{"compound": "aluminum nitride (AlN)", "system": "As replacing Al (AsAl), total magnetic moment 1 μB for q = +1 and 0 μB for q = 0", "method": "r2SCAN + one-dimensional multiphonon theory with HSE06 coupling", "remark": "one charge is never the lowest (negative U); one vibration describes it poorly; other routes probably dominate; depends on where the coupling is taken; such values missed their lab check badly, and real capture can be far faster", "direct multiphonon electron capture cross-section at 300 K, charge state +1 [cm²]": 2.2e-17}
{"compound": "cadmium telluride (CdTe)", "system": "Ge replacing Cd (GeCd), total magnetic moment 0 μB for q = +2 and 1 μB for q = +1", "method": "r2SCAN + one-dimensional multiphonon theory with HSE06 coupling", "remark": "from an extrapolated curve; other routes probably dominate; such values missed their lab check badly, and real capture can be far faster", "direct multiphonon electron capture cross-section at 300 K, charge state +2 [cm²]": 1.1e-16}
{"compound": "monoclinic HfO2", "system": "W–vacancy complex (WHf–VO), 3-coordinate O site, mean O–Hf bond length 2.08 Å, spin-only moments 1 μB (charge +3) and 2 μB (charge +2)", "method": "r2SCAN + one-dimensional multiphonon theory with HSE06 coupling", "remark": "the spin is unsure; the pair isn't bound at some charges; the host also self-traps holes; the repulsion is overstated; such values missed their lab check badly, and real capture can be far faster", "σ_p(T = 300 K) for direct multiphonon capture of a hole at a defect of charge +2 [cm²]": 3.7e-24}
{"compound": "Si", "system": "N–Sn complex (NSi–SnSi), total magnetic moment 1 μB for q = 0 and 0 μB for q = -1", "method": "HISS + one-dimensional multiphonon theory with HSE06 coupling", "remark": "such values missed their lab check badly, and real capture can be far faster", "direct multiphonon electron capture cross-section at 300 K, charge state 0 [cm²]": 6.3e-14}
{"compound": "3C-SiC", "space_group": "F-43m", "system": "Be on Si's site, net spin 1 μB at charge -1 and 0 μB at charge -2", "method": "HSE06 + one-dimensional multiphonon theory", "remark": "from an extrapolated curve; other routes probably dominate; such values missed their lab check badly, and real capture can be far faster", "σ_p(T = 300 K) for direct multiphonon capture of a hole at a defect of charge -2 [cm²]": 7.5e-15, "σ_p(T = 450 K) for direct multiphonon capture of a hole at a defect of charge -2 [cm²]": 7e-15, "hole trapping coefficient at 300 K via direct multiphonon emission, trap charge state -2 prior to capture [cm³/s]": 6.6e-08, "activation energy of the hole capture cross section near 300 K for charge state -2 [eV]": -0.01}
{"compound": "Ge", "system": "C–N complex (CGe–NGe), total magnetic moment 1 μB for q = 0 and 0 μB for q = -1", "method": "HISS + one-dimensional multiphonon theory with HSE06 coupling", "remark": "from an extrapolated curve; other routes probably dominate; such values missed their lab check badly, and real capture can be far faster", "σ_p(T = 300 K) for direct multiphonon capture of a hole at a defect of charge -1 [cm²]": 1e-17}
{"compound": "ZrSiO4", "space_group": "I41/amd, no. 141", "system": "Y replacing Zr (YZr), total magnetic moment 1 μB for q = 0 and 0 μB for q = -1", "method": "DD-r2SCAN + one-dimensional multiphonon theory with HSE06 coupling", "remark": "the carrier changes its orbital on the way; from an extrapolated curve; other routes probably dominate; near or past the s-wave limit, so it only shows fast capture; such values missed their lab check badly, and real capture can be far faster", "σ_p(T = 300 K) for direct multiphonon capture of a hole at a defect of charge -1 [cm²]": 2.5e-13}
{"compound": "bixbyite In2O3", "space_group": "Ia-3", "system": "Se on O's site, net spin 0 μB at charge +2 and 1 μB at charge +1", "method": "r2SCAN + one-dimensional multiphonon theory with HSE06 coupling", "remark": "one charge is never the lowest (negative U); from an extrapolated curve; other routes probably dominate; such values missed their lab check badly, and real capture can be far faster", "direct multiphonon electron capture cross-section at 300 K, charge state +2 [cm²]": 1.2e-18}
{"compound": "beta-Ga2O3", "system": "Mg–vacancy complex (MgGa–VGa), on two Ga sites with 4 and 6 O neighbours (mean bond lengths 1.84 and 2.00 Å, respectively), total moment 1 μB at q = +1 and 2 μB at q = 0, metastable geometry at q = +1 and 0", "method": "HSE06 + one-dimensional multiphonon theory", "remark": "the same atoms are lower as another defect; may be a broken-symmetry spin state; one charge is never the lowest (negative U); the pair isn't bound at some charges; the carrier changes its orbital on the way; the host also self-traps holes; from an extrapolated curve; such values missed their lab check badly, and real capture can be far faster", "σ_p(T = 300 K) for direct multiphonon capture of a hole at a defect of charge 0 [cm²]": 4.3e-15, "σ_p(T = 150 K) for direct multiphonon capture of a hole at a defect of charge 0 [cm²]": 6.9e-15, "σ_p(T = 450 K) for direct multiphonon capture of a hole at a defect of charge 0 [cm²]": 3.1e-15, "hole trapping coefficient at 300 K via direct multiphonon emission, trap charge state 0 prior to capture [cm³/s]": 2.6e-08, "activation energy of the hole capture cross section near 300 K for charge state 0 [eV]": -0.02}
{"compound": "BN", "space_group": "F-43m, no. 216", "system": "H interstitial (H_{i}), μ_tot(q = 0) = 1 μB, μ_tot(q = -1) = 0 μB, q = -1 in a metastable atomic configuration", "method": "HISS + one-dimensional multiphonon theory with HSE06 coupling", "remark": "such values missed their lab check badly, and real capture can be far faster", "direct multiphonon electron capture cross-section at 300 K, charge state 0 [cm²]": 6.9e-14}
{"compound": "β-Si3N4", "system": "Ge–Hf complex (GeSi–HfSi), μ_tot(q = -1) = 1 μB, μ_tot(q = -2) = 0 μB, q = -1 in a metastable atomic configuration", "method": "r2SCAN + one-dimensional multiphonon theory with HSE06 coupling", "remark": "it has rearranged away from the named sites; one charge is never the lowest (negative U); one vibration describes it poorly; other routes probably dominate; depends on where the coupling is taken; such values missed their lab check badly, and real capture can be far faster", "σ_p(T = 300 K) for direct multiphonon capture of a hole at a defect of charge -2 [cm²]": 1e-16}
{"compound": "wurtzite BeO", "space_group": "P63mc, no. 186", "system": "vacancy on the O sublattice (VO), total magnetic moment 1 μB for q = -1 and 0 μB for q = -2", "method": "DD-r2SCAN + one-dimensional multiphonon theory with HSE06 coupling", "remark": "one charge is never the lowest (negative U); a lower electronic state was found; such values missed their lab check badly, and real capture can be far faster", "direct multiphonon electron capture cross-section at 300 K, charge state -1 [cm²]": 3.3e-18}
{"compound": "gallium nitride (GaN)", "system": "P–Ga complex (P_{N}–Ga_{i}), μ_tot(q = +3) = 0 μB, μ_tot(q = +2) = 1 μB, q = +3 in a metastable atomic configuration", "method": "HSE06 + one-dimensional multiphonon theory", "remark": "one charge is never the lowest (negative U); from an extrapolated curve; other routes probably dominate; such values missed their lab check badly, and real capture can be far faster", "direct multiphonon electron capture cross-section at 300 K, charge state +3 [cm²]": 6.8e-15, "direct multiphonon electron capture cross-section at 150 K, charge state +3 [cm²]": 6.4e-15, "direct multiphonon electron capture cross-section at 450 K, charge state +3 [cm²]": 9.5e-15, "direct multiphonon electron capture coefficient at 300 K for the defect in charge state +3 [cm³/s]": 1.8e-07, "apparent activation energy for thermally activated electron capture, from σ_n(T) near 300 K, capture at charge +3 [eV]": 0.01}
{"compound": "bixbyite Y2O3", "system": "Zn replacing Y (ZnY), 6-coordinate Y site, mean Y–O bond length 2.28 Å, spin-only moments 1 μB (charge -2) and 0 μB (charge -3)", "method": "HISS + one-dimensional multiphonon theory with HSE06 coupling", "remark": "it has rearranged away from the named sites; one charge is never the lowest (negative U); such values missed their lab check badly, and real capture can be far faster", "direct multiphonon electron capture cross-section at 300 K, charge state -2 [cm²]": 2.6e-20}
{"compound": "anatase TiO2", "system": "Co replacing Ti (CoTi), μ_tot(q = 0) = 3 μB, μ_tot(q = -1) = 4 μB, q = 0 in a metastable atomic configuration", "method": "r2SCAN + one-dimensional multiphonon theory with HSE06 coupling", "remark": "the same atoms are lower as another defect; a lower electronic state was found; the carrier changes its orbital on the way; other routes probably dominate; depends on where the coupling is taken; such values missed their lab check badly, and real capture can be far faster", "direct multiphonon electron capture cross-section at 300 K, charge state 0 [cm²]": 3.9e-18}
{"compound": "gallium arsenide (GaAs)", "system": "N–vacancy complex (NAs–VAs), total magnetic moment 0 μB for q = +1 and 1 μB for q = 0", "method": "r2SCAN + one-dimensional multiphonon theory with HSE06 coupling", "remark": "one charge is never the lowest (negative U); the carrier changes its orbital on the way; from an extrapolated curve; such values missed their lab check badly, and real capture can be far faster", "direct multiphonon electron capture cross-section at 300 K, charge state +1 [cm²]": 2.3e-13}
{"compound": "monoclinic ZrO2", "space_group": "P21/c, no. 14", "system": "As replacing O (AsO), 3-coordinate O site, mean O–Zr bond length 2.09 Å, spin-only moments 1 μB (charge +2) and 0 μB (charge +1)", "method": "HISS + one-dimensional multiphonon theory with HSE06 coupling", "remark": "it has rearranged away from the named sites; one charge is never the lowest (negative U); other routes probably dominate; depends on where the coupling is taken; such values missed their lab check badly, and real capture can be far faster", "direct multiphonon electron capture cross-section at 300 K, charge state +2 [cm²]": 1.3e-24}
{"compound": "diamond (C)", "system": "substitutional Au dopant (AuC), total magnetic moment 1 μB for q = +2 and 2 μB for q = +1", "method": "HSE06 + one-dimensional multiphonon theory", "remark": "the spin is unsure; from an extrapolated curve; other routes probably dominate; such values missed their lab check badly, and real capture can be far faster", "σ_p(T = 300 K) for direct multiphonon capture of a hole at a defect of charge +1 [cm²]": 1.1e-20, "σ_p(T = 150 K) for direct multiphonon capture of a hole at a defect of charge +1 [cm²]": 1.9e-22, "σ_p(T = 450 K) for direct multiphonon capture of a hole at a defect of charge +1 [cm²]": 1.1e-19, "hole trapping coefficient at 300 K via direct multiphonon emission, trap charge state +1 prior to capture [cm³/s]": 1.6e-13, "activation energy of the hole capture cross section near 300 K for charge state +1 [eV]": 0.15}
{"compound": "HfZrO4", "space_group": "Pc", "system": "Mg on Hf's site next to a vacancy of O, on the O site with 2 Hf + 1 Zr neighbours at a mean 2.11 Å, net spin 1 μB at charge -1 and 0 μB at charge -2, in a metastable form at charge -2", "method": "HISS + one-dimensional multiphonon theory with HSE06 coupling", "remark": "such values missed their lab check badly, and real capture can be far faster", "direct multiphonon electron capture cross-section at 300 K, charge state -1 [cm²]": 3.1e-16}
{"compound": "quartz (SiO2)", "space_group": "P3221, no. 154", "system": "C–H complex (C_{Si}–H_{i}), μ_tot(q = +1) = 0 μB, μ_tot(q = 0) = 1 μB, q = 0 in a metastable atomic configuration", "method": "r2SCAN + one-dimensional multiphonon theory with HSE06 coupling", "remark": "one charge is never the lowest (negative U); one vibration describes it poorly; depends on where the coupling is taken; such values missed their lab check badly, and real capture can be far faster", "σ_p(T = 300 K) for direct multiphonon capture of a hole at a defect of charge 0 [cm²]": 3.8e-18}
{"compound": "CuAu-type InGaAs2", "system": "Cr replacing Ga (CrGa), total magnetic moment 3 μB for q = 0 and 4 μB for q = -1", "method": "DD-r2SCAN + one-dimensional multiphonon theory with HSE06 coupling", "remark": "from an extrapolated curve; other routes probably dominate; such values missed their lab check badly, and real capture can be far faster", "σ_p(T = 300 K) for direct multiphonon capture of a hole at a defect of charge -1 [cm²]": 5.1e-17}
{"compound": "α-Al2O3", "space_group": "R-3c", "system": "Re on Al's site, net spin 1 μB at charge -1 and 0 μB at charge -2", "method": "HISS + one-dimensional multiphonon theory with HSE06 coupling", "remark": "such values missed their lab check badly, and real capture can be far faster", "direct multiphonon electron capture cross-section at 300 K, charge state -1 [cm²]": 1.1e-18}
{"compound": "rutile GeO2", "space_group": "P42/mnm", "system": "W on Ge's site, net spin 0 μB at charge +2 and 1 μB at charge +1", "method": "HSE06 + one-dimensional multiphonon theory", "remark": "other routes probably dominate; such values missed their lab check badly, and real capture can be far faster", "direct multiphonon electron capture cross-section at 300 K, charge state +2 [cm²]": 4.9e-19, "direct multiphonon electron capture cross-section at 150 K, charge state +2 [cm²]": 4.5e-19, "direct multiphonon electron capture cross-section at 450 K, charge state +2 [cm²]": 1e-18, "direct multiphonon electron capture coefficient at 300 K for the defect in charge state +2 [cm³/s]": 1.1e-11, "apparent activation energy for thermally activated electron capture, from σ_n(T) near 300 K, capture at charge +2 [eV]": 0.03}
{"compound": "InGaZnO4", "space_group": "P2/m", "system": "N on O's site next to Zn on Ga's site, with its cations ordered, on the O site with 2 Ga + 2 Zn neighbours at a mean 1.99 Å, net spin 2 μB at charge 0 and 1 μB at charge -1, in a metastable form at charge -1", "method": "HISS + one-dimensional multiphonon theory with HSE06 coupling", "remark": "one charge is never the lowest (negative U); the pair isn't bound at some charges; other routes probably dominate; such values missed their lab check badly, and real capture can be far faster", "σ_p(T = 300 K) for direct multiphonon capture of a hole at a defect of charge -1 [cm²]": 8e-16}
{"compound": "zinc-blende InP", "space_group": "F-43m", "system": "Cr on In's site, net spin 3 μB at charge 0 and 4 μB at charge -1", "method": "r2SCAN + one-dimensional multiphonon theory with HSE06 coupling", "remark": "from an extrapolated curve; other routes probably dominate; such values missed their lab check badly, and real capture can be far faster", "direct multiphonon electron capture cross-section at 300 K, charge state 0 [cm²]": 8.3e-20, "σ_p(T = 300 K) for direct multiphonon capture of a hole at a defect of charge -1 [cm²]": 1.9e-22}